{"formula": "lithium cadmium tin sulfide (Li2CdSnS4)", "sg": "No. 121", "xc": "Boltzmann equation in r2SCAN+rVV10", "share of the lattice thermal conductivity that is tunnelling between modes at 300 K by the Boltzmann equation in r2SCAN [%]": 1.00, "ratio of the best direction's lattice thermal conductivity to the worst's at 300 K by the Boltzmann equation in r2SCAN": 1.92, "lattice thermal conductivity in its worst direction at 300 K by the Boltzmann equation in r2SCAN [W/(m K)]": 4.54, "mean width of the phonons, as a share of their frequency, in r2SCAN with dispersion forces at 300 K [%]": 1.2, "mean lattice thermal conductivity at 300 K by the Boltzmann equation in r2SCAN [W/(m K)]": 7.33}
{"formula": "silver tungsten oxide (Ag2W2O7)", "sg": "No. 2", "xc": "Boltzmann equation in r2SCAN", "share of the lattice thermal conductivity that is tunnelling between modes at 300 K by the Boltzmann equation in r2SCAN [%]": 28.22, "ratio of the best direction's lattice thermal conductivity to the worst's at 300 K by the Boltzmann equation in r2SCAN": 1.74, "lattice thermal conductivity in its worst direction at 300 K by the Boltzmann equation in r2SCAN [W/(m K)]": 0.86, "mean width of the phonons, as a share of their frequency, in r2SCAN at 300 K [%]": 4.7, "mean lattice thermal conductivity in r2SCAN at 300 K [W/(m K)]": 1.15}
{"formula": "zinc indium tin phosphide (ZnIn2SnP4)", "sg": "No. 121", "xc": "Boltzmann equation in r2SCAN+rVV10", "share of the lattice thermal conductivity that is tunnelling between modes at 300 K by the Boltzmann equation in r2SCAN [%]": 0.18, "ratio of the best direction's lattice thermal conductivity to the worst's at 300 K by the Boltzmann equation in r2SCAN": 1.00, "lattice thermal conductivity in its worst direction at 300 K by the Boltzmann equation in r2SCAN [W/(m K)]": 39.71, "mean width of the phonons, as a share of their frequency, at 300 K by the Boltzmann equation in r2SCAN [%]": 0.33, "mean lattice thermal conductivity at 300 K by the Boltzmann equation in r2SCAN [W/(m K)]": 39.72}
{"formula": "elpasolite AlLiK2F6", "xc": "Boltzmann equation in r2SCAN", "share of the lattice thermal conductivity that is tunnelling between modes at 300 K by the Boltzmann equation in r2SCAN [%]": 16.89, "ratio of the best direction's lattice thermal conductivity to the worst's at 300 K by the Boltzmann equation in r2SCAN": 1.00, "lattice thermal conductivity in its worst direction at 300 K by the Boltzmann equation in r2SCAN [W/(m K)]": 2.70, "mean width of the phonons, as a share of their frequency, at 300 K by the Boltzmann equation in r2SCAN [%]": 5.45, "mean lattice thermal conductivity in r2SCAN at 300 K [W/(m K)]": 2.7}
{"formula": "HgCuSI", "sg": "No. 33", "xc": "Boltzmann equation in r2SCAN", "share of the lattice thermal conductivity that is tunnelling between modes at 300 K by the Boltzmann equation in r2SCAN [%]": 31.89, "ratio of the best direction's lattice thermal conductivity to the worst's at 300 K by the Boltzmann equation in r2SCAN": 1.42, "lattice thermal conductivity in its worst direction at 300 K by the Boltzmann equation in r2SCAN [W/(m K)]": 0.30, "mean width of the phonons, as a share of their frequency, at 300 K by the Boltzmann equation in r2SCAN [%]": 6.95, "mean lattice thermal conductivity in r2SCAN at 300 K [W/(m K)]": 0.381}
{"formula": "sodium manganese sulfide (Na2MnS2)", "sg": "No. 72", "xc": "Boltzmann equation in r2SCAN+rVV10", "share of the lattice thermal conductivity that is tunnelling between modes at 300 K by the Boltzmann equation in r2SCAN [%]": 11.30, "mean width of the phonons, as a share of their frequency, at 300 K by the Boltzmann equation in r2SCAN [%]": 3.90}
{"formula": "Ag2AlBSe4", "sg": "I-4", "xc": "Boltzmann equation in r2SCAN", "share of the lattice thermal conductivity that is tunnelling between modes at 300 K by the Boltzmann equation in r2SCAN [%]": 22.36, "ratio of the lattice thermal conductivity in r2SCAN at 300 K in the best direction to that in the worst": 1.34, "lattice thermal conductivity in r2SCAN at 300 K in the worst direction [W/(m K)]": 0.59, "mean width of the phonons, as a share of their frequency, in r2SCAN at 300 K [%]": 4.7, "mean lattice thermal conductivity at 300 K by the Boltzmann equation in r2SCAN [W/(m K)]": 0.72}
{"formula": "PbSb2Te4", "sg": "R-3m", "xc": "Boltzmann equation in r2SCAN+rVV10", "share of the lattice thermal conductivity that is tunnelling between modes at 300 K by the Boltzmann equation in r2SCAN [%]": 18.46, "ratio of the best direction's lattice thermal conductivity to the worst's at 300 K by the Boltzmann equation in r2SCAN": 2.33, "lattice thermal conductivity in its worst direction at 300 K by the Boltzmann equation in r2SCAN [W/(m K)]": 0.56, "mean width of the phonons, as a share of their frequency, at 300 K by the Boltzmann equation in r2SCAN [%]": 3.90, "mean lattice thermal conductivity at 300 K by the Boltzmann equation in r2SCAN [W/(m K)]": 1.06}
{"formula": "silver hafnium telluride (Ag2HfTe3)", "sg": "No. 12", "xc": "Boltzmann equation in r2SCAN", "share of the lattice thermal conductivity that is tunnelling between modes at 300 K by the Boltzmann equation in r2SCAN [%]": 13.72, "ratio of the best direction's lattice thermal conductivity to the worst's at 300 K by the Boltzmann equation in r2SCAN": 1.84, "lattice thermal conductivity in its worst direction at 300 K by the Boltzmann equation in r2SCAN [W/(m K)]": 0.56, "mean width of the phonons, as a share of their frequency, at 300 K by the Boltzmann equation in r2SCAN [%]": 5.91, "mean lattice thermal conductivity in r2SCAN at 300 K [W/(m K)]": 0.807}
{"formula": "strontium copper selenide (SrCu3Se3)", "sg": "No. 148", "xc": "Boltzmann equation in r2SCAN+rVV10", "share of the lattice thermal conductivity that is tunnelling between modes at 300 K by the Boltzmann equation in r2SCAN [%]": 17.20, "mean width of the phonons, as a share of their frequency, at 300 K by the Boltzmann equation in r2SCAN [%]": 5.23}
{"formula": "ThOS", "sg": "P4/nmm", "xc": "Boltzmann equation in r2SCAN", "share of the lattice thermal conductivity that is tunnelling between modes at 300 K by the Boltzmann equation in r2SCAN [%]": 1.24, "ratio of the best direction's lattice thermal conductivity to the worst's at 300 K by the Boltzmann equation in r2SCAN": 1.72, "lattice thermal conductivity in its worst direction at 300 K by the Boltzmann equation in r2SCAN [W/(m K)]": 6.84, "mean width of the phonons, as a share of their frequency, in r2SCAN at 300 K [%]": 1.4, "mean lattice thermal conductivity in r2SCAN at 300 K [W/(m K)]": 10.14}
{"formula": "monoclinic BiSrO3", "xc": "Boltzmann equation in r2SCAN", "share of the lattice thermal conductivity that is tunnelling between modes at 300 K by the Boltzmann equation in r2SCAN [%]": 28.95, "ratio of the best direction's lattice thermal conductivity to the worst's at 300 K by the Boltzmann equation in r2SCAN": 1.09, "lattice thermal conductivity in its worst direction at 300 K by the Boltzmann equation in r2SCAN [W/(m K)]": 1.82, "mean width of the phonons, as a share of their frequency, at 300 K by the Boltzmann equation in r2SCAN [%]": 5.59, "mean lattice thermal conductivity in r2SCAN at 300 K [W/(m K)]": 1.9}
{"formula": "strontium calcium magnesium phosphide (SrCaMgP2)", "sg": "No. 36", "xc": "Boltzmann equation in r2SCAN+rVV10", "share of the lattice thermal conductivity that is tunnelling between modes at 300 K by the Boltzmann equation in r2SCAN [%]": 4.40, "ratio of the best direction's lattice thermal conductivity to the worst's at 300 K by the Boltzmann equation in r2SCAN": 1.71, "lattice thermal conductivity in its worst direction at 300 K by the Boltzmann equation in r2SCAN [W/(m K)]": 2.62, "mean width of the phonons, as a share of their frequency, at 300 K by the Boltzmann equation in r2SCAN [%]": 1.58, "mean lattice thermal conductivity in r2SCAN with dispersion forces at 300 K [W/(m K)]": 3.49}
{"formula": "scandium indium sulfide (ScInS3)", "sg": "No. 36", "xc": "Boltzmann equation in r2SCAN+rVV10", "share of the lattice thermal conductivity that is tunnelling between modes at 300 K by the Boltzmann equation in r2SCAN [%]": 2.24, "ratio of the best direction's lattice thermal conductivity to the worst's at 300 K by the Boltzmann equation in r2SCAN": 6.01, "lattice thermal conductivity in its worst direction at 300 K by the Boltzmann equation in r2SCAN [W/(m K)]": 1.39, "mean width of the phonons, as a share of their frequency, at 300 K by the Boltzmann equation in r2SCAN [%]": 1.80, "mean lattice thermal conductivity in r2SCAN with dispersion forces at 300 K [W/(m K)]": 5.23}
{"formula": "Li3ScO3", "sg": "R-3", "xc": "Boltzmann equation in r2SCAN", "share of the lattice thermal conductivity that is tunnelling between modes at 300 K by the Boltzmann equation in r2SCAN [%]": 8.46, "ratio of the best direction's lattice thermal conductivity to the worst's at 300 K by the Boltzmann equation in r2SCAN": 1.29, "lattice thermal conductivity in its worst direction at 300 K by the Boltzmann equation in r2SCAN [W/(m K)]": 6.51, "mean width of the phonons, as a share of their frequency, at 300 K by the Boltzmann equation in r2SCAN [%]": 2.45, "mean lattice thermal conductivity in r2SCAN at 300 K [W/(m K)]": 7.78}
{"formula": "wurtzite GaN", "sg": "P63mc", "xc": "Boltzmann equation in r2SCAN", "share of the lattice thermal conductivity that is tunnelling between modes at 300 K by the Boltzmann equation in r2SCAN [%]": 0.02, "ratio of the best direction's lattice thermal conductivity to the worst's at 300 K by the Boltzmann equation in r2SCAN": 1.01, "lattice thermal conductivity in r2SCAN at 300 K in the worst direction [W/(m K)]": 229.96, "mean width of the phonons, as a share of their frequency, at 300 K by the Boltzmann equation in r2SCAN [%]": 0.17, "mean lattice thermal conductivity at 300 K by the Boltzmann equation in r2SCAN [W/(m K)]": 230.54, "experiment": "thermal conductivity 1.95 W/(cm K), or 195 W/(m K)"}
{"formula": "CdCuAgSiSe4", "sg": "No. 82", "xc": "Boltzmann equation in r2SCAN", "share of the lattice thermal conductivity that is tunnelling between modes at 300 K by the Boltzmann equation in r2SCAN [%]": 10.00, "ratio of the lattice thermal conductivity in r2SCAN at 300 K in the best direction to that in the worst": 1.21, "lattice thermal conductivity in r2SCAN at 300 K in the worst direction [W/(m K)]": 1.01, "mean width of the phonons, as a share of their frequency, in r2SCAN at 300 K [%]": 4.3, "mean lattice thermal conductivity at 300 K by the Boltzmann equation in r2SCAN [W/(m K)]": 1.15}
{"formula": "Ga2SiTe", "sg": "No. 122", "xc": "Boltzmann equation in r2SCAN", "share of the lattice thermal conductivity that is tunnelling between modes at 300 K by the Boltzmann equation in r2SCAN [%]": 0.86, "ratio of the best direction's lattice thermal conductivity to the worst's at 300 K by the Boltzmann equation in r2SCAN": 1.12, "lattice thermal conductivity in its worst direction at 300 K by the Boltzmann equation in r2SCAN [W/(m K)]": 10.89, "mean width of the phonons, as a share of their frequency, at 300 K by the Boltzmann equation in r2SCAN [%]": 0.58, "mean lattice thermal conductivity in r2SCAN at 300 K [W/(m K)]": 11.8}
{"formula": "barium hafnium nitride (BaHfN2)", "sg": "No. 129", "xc": "Boltzmann equation in r2SCAN", "share of the lattice thermal conductivity that is tunnelling between modes at 300 K by the Boltzmann equation in r2SCAN [%]": 2.93, "ratio of the best direction's lattice thermal conductivity to the worst's at 300 K by the Boltzmann equation in r2SCAN": 1.80, "lattice thermal conductivity in r2SCAN at 300 K in the worst direction [W/(m K)]": 4.21, "mean width of the phonons, as a share of their frequency, at 300 K by the Boltzmann equation in r2SCAN [%]": 1.72, "mean lattice thermal conductivity at 300 K by the Boltzmann equation in r2SCAN [W/(m K)]": 6.44}
{"formula": "indium tin telluride (In2SnTe)", "sg": "No. 122", "xc": "Boltzmann equation in r2SCAN", "share of the lattice thermal conductivity that is tunnelling between modes at 300 K by the Boltzmann equation in r2SCAN [%]": 2.16, "mean width of the phonons, as a share of their frequency, at 300 K by the Boltzmann equation in r2SCAN [%]": 1.88}
{"formula": "CsSmCdSe3", "sg": "Cmcm", "xc": "Boltzmann equation in r2SCAN+rVV10", "share of the lattice thermal conductivity that is tunnelling between modes at 300 K by the Boltzmann equation in r2SCAN [%]": 6.63, "ratio of the lattice thermal conductivity in r2SCAN with dispersion forces at 300 K in the best direction to that in the worst": 3.33, "lattice thermal conductivity in r2SCAN with dispersion forces at 300 K in the worst direction [W/(m K)]": 0.57, "mean width of the phonons, as a share of their frequency, in r2SCAN with dispersion forces at 300 K [%]": 1.9, "mean lattice thermal conductivity at 300 K by the Boltzmann equation in r2SCAN [W/(m K)]": 1.22}
{"formula": "Cu2ZrSe2S", "sg": "C2/m", "xc": "Boltzmann equation in r2SCAN", "share of the lattice thermal conductivity that is tunnelling between modes at 300 K by the Boltzmann equation in r2SCAN [%]": 9.36, "ratio of the best direction's lattice thermal conductivity to the worst's at 300 K by the Boltzmann equation in r2SCAN": 2.12, "lattice thermal conductivity in its worst direction at 300 K by the Boltzmann equation in r2SCAN [W/(m K)]": 1.00, "mean width of the phonons, as a share of their frequency, at 300 K by the Boltzmann equation in r2SCAN [%]": 5.06, "mean lattice thermal conductivity at 300 K by the Boltzmann equation in r2SCAN [W/(m K)]": 1.64}
{"formula": "barium silver tin sulfide (BaAg2SnS4)", "sg": "No. 23", "xc": "Boltzmann equation in r2SCAN", "share of the lattice thermal conductivity that is tunnelling between modes at 300 K by the Boltzmann equation in r2SCAN [%]": 18.90, "ratio of the best direction's lattice thermal conductivity to the worst's at 300 K by the Boltzmann equation in r2SCAN": 1.52, "lattice thermal conductivity in its worst direction at 300 K by the Boltzmann equation in r2SCAN [W/(m K)]": 0.53, "mean width of the phonons, as a share of their frequency, at 300 K by the Boltzmann equation in r2SCAN [%]": 6.98, "mean lattice thermal conductivity at 300 K by the Boltzmann equation in r2SCAN [W/(m K)]": 0.70, "mean lattice thermal conductivity in r2SCAN at 300 K in grains of 20 nm [W/(m K)]": 0.415}
{"formula": "CrVO4-type VInO4", "xc": "Boltzmann equation in r2SCAN", "share of the lattice thermal conductivity that is tunnelling between modes at 300 K by the Boltzmann equation in r2SCAN [%]": 1.80, "ratio of the best direction's lattice thermal conductivity to the worst's at 300 K by the Boltzmann equation in r2SCAN": 1.61, "lattice thermal conductivity in its worst direction at 300 K by the Boltzmann equation in r2SCAN [W/(m K)]": 9.22, "mean width of the phonons, as a share of their frequency, in r2SCAN at 300 K [%]": 1.5, "mean lattice thermal conductivity in r2SCAN at 300 K [W/(m K)]": 11.81}